Simulation summary

When the reaction Si-O + NH3 → Si-NH2 + H-O of one molecule with one Si-O bond in densified glassy SiO2 (at one 1.64 Å bond picked for a low transition state, with the attacked Si bonded to 4 O, and the leaving O to 2 Si at an angle of 122° to the bond, in the product) is calculated with r2SCAN+rVV10 (remark: the glass is a bond-switching model), the Bader charge on the attacked Si atom is 3.22 e, the Bader charge of the leaving oxygen is -1.50 e, the partial charge (Bader) on the molecule's N is -1.63 e and the net atomic charge of the transferred H from Bader analysis is 0.66 e.
We ran PBEsol ΔSCF on r2SCAN geometries on Hf_{Si}-Hf_{Si} in beta-silicon nitride (charge -2, atom: Hf with 5 N at 1.99 to 2.75 Å, part of the defect) (remark: such values missed their lab check, which had only other elements; the frozen core may make Hf's shifts 10 to 20% too large) and found that its Hf 4f binding energy minus that of hafnium substituting for silicon in charge state 0 is -1.78 eV.
We ran LC-ωPBE-D3(BJ)/SMD//B3LYP-D4 with no outer waters on the aqueous conversion of [VO(C2H4NO2)(H2O)3]⁺ (distorted octahedral, doublet, ligand bound by 1 amine N and 1 carboxyl O) to [VO(C2H5NO2)(OH)(H2O)3]⁺ (octahedral, doublet, ligand bound by 1 carboxyl O, protonated at amine N) (balanced by liquid water; ligand, in any protonation state: glycinate) (remark: not checked against measurements) and found that its ΔG° at 25 °C is 28.3 kJ/mol.
When adsorbed Rh(PF3)2 on Rh(100) is calculated with r2SCAN+rVV10//rev-vdW-DF2 (remark: the same calculation in rev-vdW-DF2 missed its lab check; a ligand is bound by another atom than usual), the ΔE_form (ref. Rh(s), HF(g), PH3(g), H2(g)) is -6.47 eV.
We ran DD-r2SCAN on the point defect Zr_{Al} in α-alumina (net spin 1 μB at charge 0 and 2 μB at charge -1) (remark: such values missed their lab check) and found that its emission FWHM at 0 K for hole capture in charge state -1 is 0.71 eV.
We ran transition-state theory on rev-vdW-DF2//r2SCAN+rVV10 on the reaction SiCl4(g) → SiCl3* + Cl* (dissociative adsorption; SiCl3 goes to the Si rest atom and Cl to the Si adatom) at an adatom and the nearest rest atom (bare Si and bare Si) on clean adatom-reconstructed Si(111)-2×2 (1.54 nm² cell) (remark: r2SCAN+rVV10 missed its lab check on barriers; the saddle may be that of another motion; this method's largest rise lies between other states) and found that its log10 surface reaction rate constant (s⁻¹, from the adsorbed state, 800 °C) is 10.7 and its log10 surface reaction rate constant (s⁻¹, from the adsorbed state, 1000 °C) is 10.9.
When the band of the Zn-C stretch of CH2 bonded to C and Zn (one mode per cell) at the reacting site after the step ZnEt2 → ZnEt* + Et* on bare Ir(111) surface (1.0 nm² cell) is calculated with GGA-PBEsol (remark: such values missed their lab check in r2SCAN+rVV10; the product may have lower forms), the ω_harm is 510 cm-1.
When Al on Zr's site next to Al on Zr's site in monoclinic ZrO2 in P21/c (charge -1, spin 1/2, about C1 symmetry, nucleus: O with 1 Al at 1.84 Å and 2 Zr at 2.19 to 2.23 Å, 2.4 Å from the atom with the most spin) is calculated with DD-PBE0 on HSE06 geometries (remark: this charge is never the stable one), the ¹⁷O hyperfine coupling (A_xx + A_yy + A_zz)/3 is -39.2 MHz, the ¹⁷O dipolar hyperfine coupling T (A∥ = a_iso + 2T) is -31.3 MHz, the electric quadrupole interaction constant eQV_zz/h of O-17 is -2.63 MHz and the spin density integrated over the atom's Voronoi cell is 0.186 electrons.